| Crystal | Space group | Case | Theory | Remark | Result |
|---|---|---|---|---|---|
| Ti6PdIn | Pm-3, cubic | - | r2SCAN meta-GGA | - | electron-phonon coupling constant λ 0.431; electrons' mean free path at 300 K 2.653 nm |
| Ta3MoCo2 | Fmm2, orthorhombic | - | DFT (PBEsol) | - | electron-phonon coupling constant λ 0.493; electrons' mean free path at 300 K 2.868 nm |
| NbMo2 | Cmmm | - | r2SCAN meta-GGA | - | electron-phonon coupling constant λ 0.274; electrons' mean free path at 300 K 16.97 nm |
| TiSi2-type TiGe2 | - | - | DFT (PBEsol) | - | electron-phonon coupling constant λ 0.266; electrons' mean free path at 300 K 11.72 nm |
| Mo2IrNi | Pmmm, orthorhombic | - | r2SCAN meta-GGA | - | electron-phonon coupling constant λ 0.491; electrons' mean free path at 300 K 6.758 nm |
| C54 TiSi2 | - | +2.4% strain applied along the [001] axis | DFT (PBEsol) | - | electron-phonon coupling constant λ 0.278; electrons' mean free path at 300 K 11.30 nm |
| TaMoSi | Fmmm, orthorhombic | - | r2SCAN meta-GGA | - | electron-phonon coupling constant λ 0.917; electrons' mean free path at 300 K 2.127 nm |
| VW | P21/m | - | r2SCAN meta-GGA | - | electron-phonon coupling constant λ 0.457; electrons' mean free path at 300 K 7.825 nm |
| IrAl | Pm, monoclinic | - | DFT (PBEsol) | - | electron-phonon coupling constant λ 0.362; electrons' mean free path at 300 K 6.659 nm |
| HfTaWMo | Pm, monoclinic | in the unit cell of TiTaWMo | r2SCAN meta-GGA | - | electron-phonon coupling constant λ 0.641; electrons' mean free path at 300 K 5.226 nm |
| Ca2AuNi2 | Immm | on the lattice of Ca2RhNi2 | r2SCAN meta-GGA | - | electron-phonon coupling constant λ 0.220; electrons' mean free path at 300 K 10.67 nm |
| CaScZn4 | F-43m, cubic | - | r2SCAN meta-GGA | - | electron-phonon coupling constant λ 0.353; electrons' mean free path at 300 K 7.458 nm |
| RhNi3Al4 | Im-3m, cubic | - | r2SCAN meta-GGA | - | electron-phonon coupling constant λ 0.398; electrons' mean free path at 300 K 8.984 nm |
| Rh3Zn | Pmmm | - | r2SCAN meta-GGA | - | electron-phonon coupling constant λ 0.353; electrons' mean free path at 300 K 5.172 nm |
| W3VC4 | Amm2, orthorhombic | - | r2SCAN meta-GGA | - | electron-phonon coupling constant λ 0.455; electrons' mean free path at 300 K 5.623 nm |
| Ti2Mo | C2/m, monoclinic | - | r2SCAN meta-GGA | - | electron-phonon coupling constant λ 1.294; electrons' mean free path at 300 K 1.591 nm |
| VMo | Pm-3m, cubic | - | DFT (PBEsol) | - | electron-phonon coupling constant λ 0.304; electrons' mean free path at 300 K 12.27 nm |
| ScZr2ZnCu2Al3 | Amm2, orthorhombic | - | r2SCAN meta-GGA | doubtful | electron-phonon coupling constant λ 0.181; electrons' mean free path at 300 K 8.197 nm |
| TiTa2Mo | F-43m, cubic | in the unit cell of TiV2Mo | DFT (PBEsol) | - | electron-phonon coupling constant λ 0.922; electrons' mean free path at 300 K 3.736 nm |
| Y6Al2C | Fm-3m | - | r2SCAN meta-GGA | - | electron-phonon coupling constant λ 0.460; electrons' mean free path at 300 K 3.829 nm |
| Zr3Ir2NiZnAl2 | Amm2, orthorhombic | - | DFT (PBEsol) | doubtful | electron-phonon coupling constant λ 0.446 |
| SrZn2 | Imma, orthorhombic | in the unit cell of SrAl2 | r2SCAN meta-GGA | - | electron-phonon coupling constant λ 0.733; electrons' mean free path at 300 K 3.416 nm |
| Mo2Ru3Ag2Rh | Amm2, orthorhombic | in the unit cell of Mo2Ru3Ir2Rh | r2SCAN meta-GGA | - | electron-phonon coupling constant λ 0.455; electrons' mean free path at 300 K 5.551 nm |
| Ti3Rh | Cmcm, orthorhombic | - | r2SCAN meta-GGA | - | electron-phonon coupling constant λ 0.437; electrons' mean free path at 300 K 4.108 nm |
| Ru2PdAl3 | Cmmm, orthorhombic | - | r2SCAN meta-GGA | - | electron-phonon coupling constant λ 0.103; electrons' mean free path at 300 K 38.09 nm |
| Au2Al | Fm-3m | - | DFT (PBEsol) | - | electron-phonon coupling constant λ 0.400; electrons' mean free path at 300 K 14.25 nm |
| W2RuCu | Cmmm, orthorhombic | in the unit cell of W2RuPt | DFT (PBEsol) | - | electron-phonon coupling constant λ 0.511; electrons' mean free path at 300 K 6.205 nm |
| LuCu4Ga | Cmmm | - | r2SCAN meta-GGA | - | electron-phonon coupling constant λ 0.354; electrons' mean free path at 300 K 9.997 nm |
| VNi2 | Immm, orthorhombic | in the unit cell of MoNi2 | DFT (PBEsol) | - | electron-phonon coupling constant λ 0.457; electrons' mean free path at 300 K 3.981 nm |
| AlPd2Ga | Cmcm, orthorhombic | - | r2SCAN meta-GGA | - | electron-phonon coupling constant λ 0.621; electrons' mean free path at 300 K 7.520 nm |
| Ti2NbCu | Fm-3m, cubic | - | r2SCAN meta-GGA | - | electron-phonon coupling constant λ 0.556; electrons' mean free path at 300 K 2.789 nm |
| Ta3Mo | Fm-3m, cubic | - | r2SCAN meta-GGA | - | electron-phonon coupling constant λ 0.686; electrons' mean free path at 300 K 5.132 nm |